- Sm on InAs(110): r2SCAN with HSE06 band edges (remark: this method failed a lab check: a barrier's change between two contacts on one III–V crystal; this method failed a lab check: a barrier's change between two nitrides or other such compounds on Si or Ge; 4f levels left out) electron barrier -0.60 eV, hole barrier 0.85 eV
- hafnium(0001) coating on rock salt-structured potassium chloride (001): r2SCAN+rVV10 with HSE06 band edges electron barrier 1.94 eV
- Pm-3m YAg(110) on P3221 SiO2(10-10): r2SCAN+rVV10 with HSE06 band edges (remark: this method failed a lab check: a barrier's change between two metals on one substrate) electron barrier 3.09 eV, hole barrier 4.78 eV
- O-terminated diamond(100) covered by Sr5Si3: r2SCAN with HSE06 band edges (remark: this method failed its lab check) electron barrier 3.27 eV, hole barrier 2.03 eV
- Fm-3m Rh(111) on P63/mmc InSe(0001): r2SCAN+rVV10 with HSE06 band edges (remark: this method failed a lab check: a barrier's change between two metals on one substrate) electron barrier 0.07 eV, hole barrier 1.05 eV
- silicon(100) covered by scandium monosilicide, with interfacial Sn: r2SCAN with HSE06 band edges (remark: this method failed its lab check) electron barrier 0.27 eV, hole barrier 0.85 eV
- interface between amorphous Mg0.6Ti0.4O1.4 and silicon: r2SCAN with hybrid band edges (remark: a learned potential made the glass; this method failed its lab check) electron barrier 1.045 eV, hole barrier 3.691 eV
- CuPd(110) coating on sinoite-structured disilicon dinitride oxide (110): r2SCAN+rVV10 with HSE06 band edges electron barrier 4.35 eV
- cuprous chromite (1-102) [R-3m] with a LaCd(100) [Pm-3m] overlayer: r2SCAN+rVV10 with HSE06 band edges (remark: this method failed a lab check: a barrier's change between two metals on one substrate) electron barrier 1.18 eV, hole barrier 2.08 eV
- In2AsP(001) covered by dinickel silicide: r2SCAN with HSE06 band edges (remark: this method failed a lab check: a barrier's change between two contacts on one III–V crystal; this method failed a lab check: a barrier's change between two nitrides or other such compounds on Si or Ge) electron barrier 0.08 eV, hole barrier 0.67 eV
- chromium(110) coating on B-type pentoxide-structured tantalum pentoxide (110): r2SCAN+rVV10 with HSE06 band edges electron barrier 0.71 eV
- 6H-SiC(0001) covered by zirconium monogermanide: r2SCAN with HSE06 band edges (remark: this method failed its lab check) electron barrier 0.98 eV, hole barrier 1.93 eV
- Fm-3m Co2MnSi(110) on Cc Ga2Se3(010): r2SCAN+rVV10 with HSE06 band edges (remark: this method failed a lab check: a barrier's change between two metals on one substrate) electron barrier 0.57 eV, hole barrier 1.49 eV
- amorphous Hf0.8Ti0.2O2 on 4H-SiC: r2SCAN with hybrid band edges (remark: a learned potential made the glass; this method failed a lab check: barrier for electrons) electron barrier 0.417 eV
- O-terminated diamond(100) covered by molybdenum: r2SCAN with HSE06 band edges (remark: this method failed its lab check) electron barrier 3.58 eV, hole barrier 1.71 eV
- magnesium bismuthate (110) [P42/mnm] with a gold(110) [Fm-3m] overlayer: r2SCAN+rVV10 with HSE06 band edges (remark: this method failed a lab check: a barrier's change between two metals on one substrate) electron barrier -0.87 eV, hole barrier 1.93 eV
- Pm-3m Ni3Si(100) on R-3m NaN3(01-12): r2SCAN+rVV10 with HSE06 band edges (remark: this method failed a lab check: a barrier's change between two metals on one substrate) electron barrier 2.26 eV, hole barrier 2.97 eV
- 6H silicon carbide (0001)B with a zirconium diboride (0001) [P6/mmm] overlayer: r2SCAN+rVV10 with HSE06 band edges (remark: this method failed a lab check: a barrier's change between two metals on one substrate) electron barrier 0.54 eV, hole barrier 2.38 eV
- germanium(100) covered by LaPt2: r2SCAN with HSE06 band edges (remark: this method failed its lab check) electron barrier 0.34 eV, hole barrier 0.31 eV
- C2/c Cu6Sn5(100) on Fd-3m Ge(110): r2SCAN+rVV10 with HSE06 band edges (remark: this method failed a lab check: a barrier's change between two metals on one substrate) electron barrier 0.65 eV, hole barrier 0.02 eV
- amorphous Ta0.7Sc0.3O2.2 on 4H-SiC: r2SCAN with hybrid band edges (remark: a learned potential made the glass; this method failed a lab check: barrier for electrons) electron barrier 0.489 eV
- RuAl2(001) [Fddd] with a Cu3Sn(100) [Pmmn] overlayer: r2SCAN+rVV10 with HSE06 band edges (remark: this method failed a lab check: a barrier's change between two metals on one substrate) electron barrier 0.74 eV, hole barrier -0.14 eV
- CoSi2(001)/Si0.5Ge0.5(001) interface with As substituted for Ge or Si, 1.62 x 10^14 cm^-2: r2SCAN (remark: a nearly equal site gives another shift; an idealized interface; this method failed its lab check) electron barrier 0.18 eV, hole barrier 0.42 eV
- c-BN(001) covered by NbIr: r2SCAN with HSE06 band edges (remark: this method failed its lab check) electron barrier 3.27 eV, hole barrier 2.51 eV